Relaxed structures from a DFT study of interstitial Be at the Lomer edge dislocation in Si (Fd-3m)

They can include metastable forms and reference structures, such as a clean host or a free molecule. Learned potentials proposed many of the starting structures, and made any amorphous part.

The defect in the dipole's cell (BeSi560, charge +1, net moment 0.4 μB), relaxed in r2SCAN:
561
Lattice="19.118 -19.3038 -1.9265 19.1181 19.3038 1.9234 0 0 15.3992" pbc="T T T"
Si 19.213 -17.246 -0.001
Si 21.225 -15.86 -0.002
Si 17.399 -15.842 -0.002
Si 15.892 -11.691 -0.002
Si 19.631 -11.738 -0.002
Si 23.474 -11.722 -0.002
Si 12.127 -11.566 -0.001
Si 25.453 -10.355 -0.001
Si 10.198 -10.299 0
Si 14.051 -10.3 -0.001
Si 17.781 -10.325 -0.002
Si 21.552 -10.341 -0.002
Si 8.277 -6.477 -0.001
Si 12.112 -6.477 -0.001
Si 15.817 -6.314 -0.003
Si 19.518 -6.196 -0.005
Si 23.392 -6.158 -0.002
Si 31.359 -6.106 -0.045
Si 27.383 -6 0.024
Si 10.195 -5.238 0
Si 6.499 -5.024 0
Si 13.893 -5.023 -0.001
Si 17.565 -4.812 -0.002
Si 21.375 -4.798 0
Si 33.4 -4.757 -0.01
Si 25.276 -4.717 0.006
Si 29.452 -4.648 -0.035
Si 9 -1.243 -0.001
Si 11.378 -1.244 0
Si 5.424 -0.76 -0.001
Si 14.95 -0.76 -0.003
Si 1.566 -0.706 -0.002
Si 18.804 -0.699 -0.006
Si 35.944 -0.667 -0.007
Si 22.656 -0.65 -0.01
Si 32.022 -0.553 -0.008
Si 18.874 -18.588 1.927
Si 17.586 -14.488 1.923
Si 21.403 -14.49 1.923
Si 19.535 -13.106 1.923
Si 23.401 -13.126 1.923
Si 15.823 -13.006 1.922
Si 10.196 -9.019 1.924
Si 14.049 -9.016 1.924
Si 17.78 -8.988 1.923
Si 21.551 -8.949 1.923
Si 25.455 -8.919 1.923
Si 29.327 -8.921 1.923
Si 8.267 -7.75 1.926
Si 12.128 -7.75 1.925
Si 15.892 -7.625 1.924
Si 19.622 -7.56 1.923
Si 23.469 -7.559 1.923
Si 27.39 -7.474 1.923
Si 10.189 -3.996 1.925
Si 6.597 -3.725 1.926
Si 13.781 -3.727 1.924
Si 17.33 -3.461 1.923
Si 21.09 -3.436 1.923
Si 30.002 -3.403 1.923
Si 33.696 -3.383 1.923
Si 24.907 -3.347 1.923
Si 8.509 -2.476 1.925
Si 11.87 -2.475 1.926
Be 28.323 -2.205 1.924
Si 5.013 -2.093 1.926
Si 15.363 -2.091 1.925
Si 19.118 -2.039 1.925
Si 22.892 -2.015 1.924
Si 35.707 -2.028 1.922
Si 31.894 -1.934 1.922
Si 26.359 -1.556 1.924
Si 7.942 1.902 1.925
Si 12.434 1.901 1.925
Si 3.949 2.028 1.925
Si 16.427 2.029 1.925
Si 20.278 2.065 1.924
Si 24.049 2.139 1.924
Si 34.534 2.098 1.922
Si 30.984 2.45 1.923
Si 27.608 2.487 1.922
Si 10.188 3.12 1.925
Si 14.328 3.349 1.925
Si 6.049 3.352 1.925
Si 18.271 3.443 1.925
Si 22.08 3.489 1.925
Si 25.685 3.728 1.924
Si 32.912 3.698 1.922
Si 29.312 3.985 1.923
Si 8.261 7.495 1.925
Si 12.133 7.488 1.924
Si 16.042 7.567 1.924
Si 19.874 7.57 1.924
Si 23.612 7.621 1.924
Si 27.381 7.739 1.923
Si 10.2 8.935 1.924
Si 14.068 8.928 1.922
Si 17.956 8.96 1.924
Si 21.726 8.983 1.924
Si 25.461 9.006 1.924
Si 23.694 12.989 1.923
Si 16.156 13.119 1.915
Si 20.004 13.102 1.921
Si 18.149 14.494 1.922
Si 21.949 14.488 1.924
Si 21.226 -15.86 3.849
Si 15.892 -11.691 3.847
Si 19.631 -11.738 3.848
Si 23.474 -11.722 3.848
Si 12.128 -11.567 3.849
Si 25.453 -10.355 3.848
Si 10.199 -10.298 3.85
Si 14.052 -10.301 3.849
Si 17.78 -10.325 3.848
Si 21.552 -10.34 3.848
Si 23.392 -6.157 3.848
Si 27.383 -6 3.822
Si 17.565 -4.812 3.849
Si 21.375 -4.798 3.847
Si 25.276 -4.717 3.84
Si 28.087 1.236 3.835
Si 30.487 1.188 3.83
Si 6.174 4.75 3.85
Si 33.013 5.005 3.844
Si 29.313 5.229 3.847
Si 8.233 6.047 3.85
Si 27.393 6.466 3.849
Si 31.236 6.463 3.847
Si 21.733 10.317 3.85
Si 25.462 10.289 3.849
Si 14.08 10.357 3.85
Si 16.057 11.731 3.85
Si 19.893 11.741 3.85
Si 23.622 11.679 3.849
Si 12.163 11.804 3.85
Si 22.163 15.841 3.849
Si 18.394 15.854 3.849
Si 20.37 17.253 3.849
Si 19.214 -17.246 3.851
Si 17.401 -15.841 3.85
Si 8.278 -6.477 3.851
Si 12.112 -6.478 3.85
Si 15.817 -6.314 3.85
Si 19.517 -6.196 3.851
Si 31.359 -6.105 3.89
Si 10.196 -5.238 3.851
Si 6.5 -5.024 3.852
Si 13.893 -5.024 3.851
Si 33.399 -4.756 3.856
Si 29.451 -4.647 3.881
Si 9 -1.243 3.851
Si 11.378 -1.244 3.852
Si 5.424 -0.76 3.852
Si 14.95 -0.76 3.851
Si 1.566 -0.705 3.853
Si 18.804 -0.699 3.854
Si 35.944 -0.667 3.851
Si 22.656 -0.649 3.857
Si 32.022 -0.553 3.853
Si 26.452 -0.399 3.931
Si 7.551 0.553 3.851
Si 12.825 0.553 3.851
Si 3.619 0.675 3.852
Si 16.755 0.678 3.853
Si 20.614 0.724 3.853
Si 34.132 0.767 3.851
Si 24.396 0.869 3.909
Si 10.191 4.581 3.85
Si 14.21 4.746 3.851
Si 18.1 4.811 3.851
Si 21.904 4.836 3.853
Si 25.601 5.023 3.852
Si 12.152 6.043 3.85
Si 16.105 6.168 3.851
Si 19.96 6.208 3.851
Si 23.676 6.312 3.851
Si 17.969 10.346 3.85
Si 29.338 -3.102 5.744
Si 27.017 -1.871 5.745
Si 18.861 -18.591 5.775
Si 17.587 -14.487 5.774
Si 21.403 -14.489 5.774
Si 19.535 -13.105 5.774
Si 23.401 -13.125 5.773
Si 15.822 -13.007 5.771
Si 10.196 -9.02 5.775
Si 14.048 -9.018 5.775
Si 17.778 -8.991 5.775
Si 21.55 -8.95 5.773
Si 25.458 -8.912 5.767
Si 29.322 -8.917 5.772
Si 8.268 -7.75 5.776
Si 12.128 -7.751 5.776
Si 15.891 -7.627 5.775
Si 19.62 -7.564 5.775
Si 23.466 -7.56 5.772
Si 27.389 -7.453 5.759
Si 10.191 -3.993 5.776
Si 6.587 -3.723 5.777
Si 13.795 -3.723 5.775
Si 17.37 -3.457 5.774
Si 21.193 -3.43 5.773
Si 25.139 -3.33 5.769
Si 33.495 -3.348 5.774
Si 8.505 -2.476 5.776
Si 11.878 -2.476 5.776
Si 4.996 -2.094 5.776
Si 15.387 -2.092 5.775
Si 19.179 -2.045 5.774
Si 23.03 -2.008 5.772
Si 35.594 -2.02 5.774
Si 31.599 -1.901 5.771
Si 7.942 1.902 5.776
Si 12.435 1.901 5.777
Si 3.949 2.028 5.776
Si 16.427 2.028 5.778
Si 20.279 2.064 5.78
Si 34.538 2.098 5.775
Si 24.026 2.163 5.823
Si 30.991 2.441 5.754
Si 27.617 2.473 5.768
Si 10.188 3.12 5.776
Si 14.328 3.349 5.777
Si 6.049 3.352 5.775
Si 18.271 3.442 5.778
Si 22.065 3.507 5.798
Si 25.693 3.72 5.776
Si 32.914 3.696 5.764
Si 29.316 3.977 5.767
Si 8.261 7.495 5.775
Si 12.133 7.488 5.776
Si 16.042 7.567 5.777
Si 19.875 7.569 5.778
Si 23.613 7.622 5.776
Si 27.383 7.74 5.773
Si 10.2 8.935 5.776
Si 14.068 8.928 5.778
Si 17.957 8.96 5.777
Si 21.726 8.984 5.776
Si 25.462 9.006 5.775
Si 23.695 12.989 5.776
Si 16.155 13.121 5.783
Si 20.004 13.103 5.778
Si 18.149 14.494 5.777
Si 21.949 14.488 5.775
Si 19.21 -17.247 7.698
Si 21.224 -15.86 7.698
Si 17.396 -15.845 7.698
Si 15.89 -11.696 7.699
Si 19.631 -11.738 7.698
Si 23.475 -11.719 7.696
Si 12.128 -11.57 7.699
Si 10.201 -10.299 7.7
Si 14.051 -10.303 7.7
Si 17.778 -10.328 7.699
Si 21.552 -10.34 7.698
Si 25.454 -10.35 7.695
Si 8.275 -6.475 7.7
Si 12.112 -6.476 7.7
Si 15.82 -6.313 7.699
Si 19.522 -6.194 7.698
Si 23.392 -6.158 7.697
Si 27.354 -6.017 7.692
Si 31.287 -6.032 7.694
Si 10.195 -5.238 7.7
Si 6.494 -5.023 7.701
Si 13.895 -5.023 7.7
Si 17.572 -4.813 7.698
Si 21.386 -4.802 7.697
Si 25.284 -4.729 7.694
Si 33.352 -4.742 7.698
Si 29.319 -4.557 7.686
Si 9.001 -1.242 7.7
Si 11.38 -1.243 7.701
Si 5.418 -0.762 7.701
Si 14.962 -0.762 7.7
Si 1.553 -0.707 7.701
Si 18.83 -0.704 7.7
Si 22.704 -0.661 7.7
Si 35.919 -0.667 7.699
Si 31.974 -0.55 7.697
Si 26.65 -0.541 7.692
Si 7.548 0.551 7.7
Si 12.832 0.55 7.7
Si 3.612 0.673 7.7
Si 16.77 0.673 7.7
Si 20.644 0.715 7.699
Si 24.509 0.778 7.7
Si 34.108 0.762 7.697
Si 28.117 1.239 7.693
Si 30.501 1.228 7.695
Si 10.191 4.582 7.701
Si 14.21 4.746 7.702
Si 6.174 4.75 7.7
Si 18.101 4.811 7.703
Si 21.9 4.844 7.718
Si 25.609 5.021 7.699
Si 33.013 5.003 7.691
Si 29.317 5.222 7.694
Si 8.232 6.048 7.7
Si 12.152 6.043 7.702
Si 16.105 6.168 7.703
Si 19.957 6.214 7.709
Si 23.681 6.31 7.701
Si 27.399 6.464 7.698
Si 31.237 6.46 7.696
Si 14.091 10.341 7.718
Si 17.97 10.346 7.703
Si 21.734 10.317 7.702
Si 25.463 10.289 7.7
Si 16.058 11.726 7.707
Si 19.894 11.739 7.703
Si 23.623 11.678 7.701
Si 12.178 11.778 7.728
Si 22.132 15.845 7.7
Si 18.314 15.867 7.7
Si 20.325 17.254 7.699
Si 18.861 -18.591 9.623
Si 17.587 -14.488 9.621
Si 21.404 -14.488 9.622
Si 19.536 -13.105 9.622
Si 23.403 -13.122 9.622
Si 15.822 -13.008 9.626
Si 10.195 -9.019 9.624
Si 14.048 -9.017 9.623
Si 17.779 -8.989 9.622
Si 21.551 -8.949 9.623
Si 25.453 -8.917 9.623
Si 29.315 -8.913 9.623
Si 12.128 -7.751 9.625
Si 8.267 -7.75 9.625
Si 15.892 -7.626 9.624
Si 19.622 -7.562 9.623
Si 23.467 -7.559 9.623
Si 27.379 -7.464 9.623
Si 10.192 -3.992 9.625
Si 6.586 -3.722 9.625
Si 13.798 -3.723 9.624
Si 17.376 -3.457 9.623
Si 21.204 -3.431 9.622
Si 25.156 -3.335 9.622
Si 33.476 -3.345 9.623
Si 29.32 -3.104 9.623
Si 8.505 -2.475 9.625
Si 11.879 -2.476 9.625
Si 4.992 -2.095 9.625
Si 15.392 -2.094 9.624
Si 19.188 -2.048 9.624
Si 23.047 -2.015 9.623
Si 35.581 -2.021 9.622
Si 27.051 -1.888 9.623
Si 31.579 -1.898 9.622
Si 7.941 1.902 9.625
Si 12.438 1.9 9.624
Si 3.946 2.027 9.625
Si 16.436 2.025 9.624
Si 20.296 2.056 9.623
Si 24.093 2.105 9.623
Si 34.53 2.094 9.621
Si 27.622 2.469 9.622
Si 31.001 2.461 9.622
Si 10.189 3.119 9.624
Si 14.333 3.347 9.625
Si 6.048 3.352 9.624
Si 18.283 3.436 9.624
Si 22.106 3.468 9.625
Si 25.703 3.719 9.623
Si 32.922 3.708 9.621
Si 29.315 3.98 9.622
Si 8.259 7.496 9.625
Si 12.129 7.491 9.626
Si 16.043 7.563 9.632
Si 19.868 7.58 9.627
Si 23.617 7.622 9.625
Si 27.387 7.737 9.623
Si 10.194 8.939 9.625
Si 14.07 8.921 9.637
Si 17.952 8.964 9.629
Si 21.728 8.983 9.626
Si 25.466 9.005 9.625
Si 23.687 12.992 9.625
Si 16.124 13.135 9.626
Si 19.987 13.109 9.625
Si 18.124 14.497 9.625
Si 21.937 14.489 9.624
Si 19.214 -17.245 11.546
Si 21.226 -15.859 11.546
Si 17.401 -15.842 11.546
Si 15.892 -11.692 11.549
Si 19.631 -11.739 11.547
Si 23.475 -11.72 11.549
Si 12.128 -11.568 11.548
Si 10.199 -10.299 11.549
Si 14.051 -10.302 11.548
Si 17.78 -10.326 11.547
Si 21.552 -10.341 11.547
Si 8.275 -6.475 11.549
Si 12.112 -6.476 11.549
Si 15.82 -6.313 11.548
Si 19.522 -6.194 11.547
Si 23.392 -6.158 11.549
Si 10.195 -5.238 11.55
Si 6.494 -5.023 11.55
Si 13.895 -5.024 11.549
Si 17.572 -4.813 11.548
Si 21.386 -4.802 11.548
Si 33.352 -4.742 11.548
Si 9.001 -1.242 11.549
Si 11.381 -1.243 11.55
Si 5.418 -0.762 11.549
Si 14.962 -0.762 11.548
Si 1.553 -0.707 11.549
Si 18.83 -0.704 11.547
Si 22.704 -0.661 11.546
Si 35.919 -0.667 11.545
Si 31.974 -0.55 11.547
Si 7.548 0.551 11.549
Si 12.832 0.55 11.549
Si 3.612 0.673 11.549
Si 16.77 0.673 11.549
Si 20.644 0.716 11.548
Si 24.509 0.777 11.547
Si 34.108 0.762 11.546
Si 30.501 1.228 11.55
Si 10.19 4.581 11.549
Si 14.209 4.745 11.549
Si 6.173 4.75 11.549
Si 18.106 4.804 11.547
Si 21.901 4.842 11.531
Si 25.61 5.02 11.547
Si 8.231 6.048 11.549
Si 12.149 6.042 11.549
Si 16.112 6.157 11.549
Si 19.959 6.21 11.541
Si 23.682 6.308 11.547
Si 27.4 6.463 11.548
Si 31.237 6.459 11.548
Si 21.729 10.32 11.549
Si 25.461 10.29 11.548
Si 14.064 10.372 11.549
Si 19.886 11.742 11.549
Si 23.619 11.679 11.549
Si 12.136 11.831 11.549
Si 22.127 15.845 11.549
Si 18.304 15.868 11.549
Si 20.318 17.253 11.548
Si 25.454 -10.35 11.55
Si 27.354 -6.017 11.553
Si 31.287 -6.033 11.552
Si 25.284 -4.729 11.551
Si 29.319 -4.557 11.559
Si 26.65 -0.541 11.554
Si 28.117 1.239 11.551
Si 33.013 5.002 11.553
Si 29.317 5.221 11.55
Si 17.959 10.352 11.551
Si 16.044 11.736 11.55
Si 24.027 2.162 13.424
Si 18.874 -18.588 13.47
Si 17.586 -14.488 13.472
Si 21.403 -14.49 13.472
Si 19.535 -13.105 13.473
Si 23.401 -13.125 13.472
Si 15.823 -13.006 13.474
Si 10.195 -9.02 13.473
Si 14.048 -9.017 13.472
Si 17.779 -8.989 13.471
Si 21.55 -8.951 13.472
Si 25.458 -8.913 13.478
Si 29.323 -8.917 13.474
Si 8.267 -7.751 13.474
Si 12.127 -7.751 13.473
Si 15.891 -7.626 13.472
Si 19.621 -7.563 13.471
Si 23.466 -7.561 13.473
Si 27.389 -7.454 13.486
Si 10.191 -3.993 13.474
Si 6.587 -3.723 13.474
Si 13.795 -3.723 13.473
Si 17.37 -3.457 13.472
Si 21.193 -3.43 13.472
Si 25.139 -3.33 13.475
Si 33.495 -3.348 13.472
Si 29.338 -3.102 13.502
Si 8.505 -2.476 13.473
Si 11.878 -2.476 13.474
Si 4.996 -2.094 13.474
Si 15.388 -2.092 13.474
Si 19.179 -2.045 13.474
Si 23.03 -2.008 13.474
Si 35.594 -2.02 13.47
Si 27.018 -1.872 13.501
Si 31.599 -1.901 13.474
Si 7.942 1.902 13.473
Si 12.434 1.901 13.473
Si 3.949 2.028 13.473
Si 16.427 2.027 13.471
Si 20.28 2.062 13.469
Si 34.538 2.097 13.468
Si 30.991 2.441 13.49
Si 27.617 2.472 13.477
Si 10.188 3.12 13.473
Si 14.328 3.348 13.473
Si 6.049 3.352 13.473
Si 18.273 3.439 13.474
Si 22.066 3.506 13.453
Si 25.693 3.72 13.471
Si 32.914 3.696 13.479
Si 29.316 3.976 13.478
Si 8.259 7.495 13.474
Si 12.13 7.49 13.473
Si 16.045 7.561 13.466
Si 19.876 7.567 13.47
Si 23.613 7.621 13.47
Si 27.383 7.739 13.472
Si 10.194 8.938 13.474
Si 14.071 8.92 13.461
Si 17.958 8.956 13.47
Si 21.727 8.982 13.471
Si 25.462 9.005 13.472
Si 23.687 12.992 13.473
Si 16.124 13.136 13.474
Si 19.987 13.108 13.473
Si 18.125 14.497 13.473
Si 21.937 14.488 13.473
Si 26.452 -0.4 15.315
Si 24.396 0.869 15.339
Si 7.551 0.552 15.399
Si 12.825 0.552 15.399
Si 3.619 0.675 15.398
Si 16.754 0.677 15.397
Si 20.615 0.723 15.396
Si 34.132 0.767 15.392
Si 28.087 1.236 15.409
Si 30.487 1.188 15.415
Si 10.191 4.581 15.398
Si 14.209 4.746 15.398
Si 6.174 4.75 15.399
Si 18.1 4.81 15.398
Si 21.904 4.836 15.395
Si 25.601 5.023 15.395
Si 33.013 5.005 15.399
Si 29.313 5.229 15.397
Si 8.232 6.048 15.399
Si 12.152 6.043 15.398
Si 16.104 6.168 15.397
Si 19.96 6.207 15.398
Si 23.676 6.312 15.397
Si 27.393 6.465 15.397
Si 31.236 6.463 15.397
Si 14.091 10.34 15.381
Si 17.971 10.342 15.394
Si 21.734 10.316 15.396
Si 25.462 10.288 15.397
Si 16.06 11.723 15.39
Si 19.894 11.737 15.396
Si 23.622 11.678 15.397
Si 12.178 11.778 15.371
Si 22.132 15.845 15.398
Si 18.314 15.867 15.397
Si 20.325 17.254 15.397
